Calculated properties

Within PBE, ordered Hf0.5Ti0.5O2 (Pmn21, orthorhombic) (sheared by +3.38% between the [001] and [010] axes) is found to have an E_strain of 1.128 meV/atom and a shear stress component of 0.561 GPa.
Within MACE-MPA-0 (machine-learned potential), intermetallic RhCo3Pt (R3m, rhombohedral) (+1.6% (0001) biaxial strain) is found to have an E_strain of 9.007 meV/atom and an average in-plane stress (tensile positive) of 6.693 GPa.
Within PET-OMat-S (machine-learned potential), AuAg3 (Cmmm) (+3% uniaxial strain along [001]) is found to have an E_strain of 1.965 meV/atom and a σ (uniaxial, tension positive) of 1.149 GPa.
Ag2Cd (I4/mmm) (+0.75% biaxial strain in the (001) plane) was studied in PET-OMAD-S (machine-learned potential), where its E_strain equals 0.219 meV/atom and its average in-plane stress (tensile positive) equals 0.280 GPa.